Calculated properties

crystal; space group; case; functional; remark; heat of formation [eV/atom]
C20H46N2O2Zn2; P-1, no. 2; -; mBEEF; doubtful: it includes the strain energy of another functional's geometry; -0.2
tin platinum sulfide (SnPt4S10); C2/m, no. 12; -; TM; doubtful: it includes the strain energy of another functional's geometry; -0.4
lanthanum silver fluoride (LaAgF4); P4/mmm, no. 123; -; PET-MAD-S 1.6 (machine-learned potential); -; -3.3
zirconium boride (Zr2B3); Cmcm, no. 63; -; GGA-PBEsol; -; -0.9
CaAgCl4; I4/mcm; -; SevenNet-l3i5 (machine-learned potential); -; -1.4
Mn-Ir-Zn compound Mn2Ir3Zn; P4/mmm, no. 123; -; MACE-MPA-0 (machine-learned potential); not the ground state; -0.2
barium strontium zinc bromide (Ba3SrZn3Br14); P31m, no. 157; -; SevenNet-l3i5 (machine-learned potential); -; -1.7
calcium niobium oxide (Ca2NbO4); I4/mmm, no. 139; -; GGA-PBEsol; -; -2.9
VCrPt6; P4/mmm; -; BEEF-vdW; doubtful: it includes the strain energy of another functional's geometry; -0.3
TiPt2Se5Te; Cm, no. 8; -; r2SCAN+rVV10; -; -0.6
MgMnCu2N; P4/mmm; -; MACE-MPA-0 (machine-learned potential); not the ground state; 0.1
Cs2N3Cl; P4/mbm, no. 127; -; HSE; doubtful: it includes the strain energy of another functional's geometry; -0.7
AgCuCdSiSe4; I-4; -; PET-OMat-S (machine-learned potential); -; -0.4
hafnium titanium tungsten carbide (HfTi3WC5); R3m, no. 160; -; r²SCAN; -; -0.9
In4Ga3AlSb8; P-4m2; -; GGA-PBEsol; -; -0.1
iron selenide (Fe2Se3); R-3c, no. 167; -; r²SCAN; -; -0.1
La-Ag-Sn compound LaAg2Sn2; I4/mmm, no. 139; -; r²SCAN; -; -0.5
Ru-Co-Al compound RuCo4Al5; P4/mmm, no. 123; -; GGA-PBEsol; -; -0.6
cesium rubidium silver phosphide (CsRbAgP); P21/m, no. 11; -; r²SCAN; -; -0.4
GaSeF; C2/m; -; GGA-PBEsol; doubtful: it includes the strain energy of another functional's geometry; -1.4
FeCoPBr; Pmm2, no. 25; -; PET-OMat-S (machine-learned potential); doubtful: it includes the strain energy of another functional's geometry; -0.1
NaLiTiTeO6; R3, no. 146; -; RPA@r2SCAN; -; -2.1
CsBaP; F-43m; -; RPA@r2SCAN; -; -0.7
ordered PdGe1.5Si0.5; Aem2, no. 39; -; r²SCAN; -; -0.1
titanium tantalum cobalt silicide (Ti3TaCo4Si4); Pmm2, no. 25; -; r²SCAN; doubtful: it includes the strain energy of another functional's geometry; -0.4
manganese gallium silicide (Mn2Ga2Si); P-3m1, no. 164; spins ferromagnetic; vdW-DF2; doubtful: it includes the strain energy of another functional's geometry; 0.1
yttrium iridium silicide (YIr3Si2); P6/mmm, no. 191; -; r²SCAN; -; -1.0
ordered ScP0.5As0.5; P63/mmc, no. 194; -; GGA-PBEsol; -; -1.4
CaFeRhP2; C2; -; GGA-PBEsol; doubtful: it relaxed to a cell whose proportions differ from the given one's by over 8%; -1.0
Lu2S2Te; Immm, no. 71; -; rev-vdW-DF2; -; -1.9
CuC2N3; Cmcm, no. 63; -; PET-MAD-S 1.6+D3(BJ) (machine-learned potential); -; 0.3
Ti-W-Al compound Ti5W4Al; P4/mmm, no. 123; -; SevenNet-l3i5 (machine-learned potential); -; -0.2